First-principles data

SnTa2S2Se4 (P3m1) by optB88-vdW -> density of states within about 0.2 eV of the Fermi level 0.583 states/eV per atom
MnNa$_2$O$_8$P$_2$Pb (P$\bar{3}$m1, trigonal) by HSE06 -> volume 12 Å³ per atom
C$_6$H$_{16}$B$_2$Cl$_4$N$_2$ (P$\bar{1}$, triclinic), (001) biaxial strain, ε = +1.5% by r2SCAN+D3(BJ) (remark: doubtful) -> hole mass (harmonic mean over directions) 3.630 m_e
BaIrRhO6 (P-31m) by SevenNet-l3i5 (machine-learned potential) -> elastic constant C44 28.52 GPa, Poisson's ratio (Hill average) 0.329, longitudinal speed of sound in a polycrystal 4.260 km/s, transverse speed of sound in a polycrystal 2.149 km/s, elastic Debye temperature 288.3 K
Mn$_4$NiPd$_4$ (I4/mmm, tetragonal) by PBEsol -> volume 14 Å³ per atom
Hf$_2$NPd (Cmcm, orthorhombic), ε_[100] = +2%, uniaxial by PBEsol -> theoretical band gap 0.0 eV
B$_2$KO$_6$Sb (R$\bar{3}$, rhombohedral) by RPA@r2SCAN -> energy of formation -2.2 eV per atom
C$_{26}$H$_{12}$S$_8$ (P$\bar{1}$, triclinic), at 2 GPa by vdW-DF (remark: doubtful) -> mean electron mass 1.91 electron masses
Fe$_2$Ir$_7$Ni$_2$Os (Cmm2, orthorhombic) by PET-OMat-S (machine-learned potential) -> shear modulus (Hill average) 138.8 GPa, Young's modulus (Hill average) 353.8 GPa, Poisson's ratio (Hill average) 0.274, longitudinal speed of sound in a polycrystal 4.976 km/s, transverse speed of sound in a polycrystal 2.775 km/s, elastic Debye temperature 385.9 K
CrMnV$_8$ (C2/m, monoclinic) by MACE-MPA-0 (machine-learned potential) -> shear modulus (Hill average) 62.14 GPa, Young's modulus (Hill average) 169.6 GPa, Poisson's ratio (Hill average) 0.364, longitudinal speed of sound in a polycrystal 6.613 km/s, transverse speed of sound in a polycrystal 3.054 km/s, elastic Debye temperature 437.6 K
CSc$_6$ (P$\bar{3}$1m, trigonal) by PET-OMAD-S (machine-learned potential) -> elastic constant C44 17.70 GPa, Poisson's ratio (Hill average) 0.277, longitudinal speed of sound in a polycrystal 5.261 km/s, transverse speed of sound in a polycrystal 2.923 km/s, elastic Debye temperature 348.7 K
CsMg4SbBi2 (P4/mmm) by PBEsol (remark: doubtful) -> mean electron mass 0.22 electron masses
NbSn2S2Se4 (P3m1), +1.2% biaxial strain in the (0001) plane by MS2 -> density of states within about 0.2 eV of the Fermi level 0.598 states/eV per atom
CoRu2 (Cmcm), on the lattice of CoNi2 by r²SCAN -> bulk modulus 627 GPa
Cs2NaYbCl6 (Fm-3m) by HSE06 -> lattice constant a 10.75 Å, density 3.604 g/cm³, mean distance to the nearest neighbour 2.847 Å [experiment: a = 10.677 Å (elpasolite (cubic K2NaAlF6 type), powder X-ray diffraction)]
BrCoLaNb$_2$O$_7$ (P4/mmm, tetragonal) by PET-OMat-S (machine-learned potential) (remark: without LO-TO splitting) -> top optical phonon 945 cm⁻¹